DFT results

crystal, case, functional, remark, result
interstitial O near the interface of SiO2 on the polar faces of GaN, "0.8 Å into the amorphous SiO2 from interface 1, the Ga face, (0001), of GaN against SiO2, bonded to 2 Ga + 1 Si at charge +1, bonded to 1 Ga + 1 Si at charge -2", HSE06, one site in one model; the defect moves or rebonds away from this site; this method missed its lab check, "isotropic part of the 14N hyperfine tensor at the atom with the largest spin, charge state +1 21.1 MHz"
oxygen-vacancy–nitrogen complex near the interface of o-HfO₂(100) grown on a-SiO₂, 0.3 Å into the orthorhombic HfO2 from interface 1, HSE06, one site in one model; the defect moves or rebonds away from this site; this method missed its lab check, "isotropic part of the 14N hyperfine tensor at the atom with the largest spin, charge state +4 31.8 MHz"
interstitial N near the interface of amorphous SiO2 on amorphous InGaZnO4, "1.8 Å into the amorphous InGaZnO4 from interface 2, bonded to 1 Ga + 2 O at charge +3, bonded to 1 In + 1 O + 1 Si + 1 Zn at charge -1", HSE06, one site in one model; this method missed its lab check, "isotropic part of the 14N hyperfine tensor at the atom with the largest spin, charge state +2 47.7 MHz"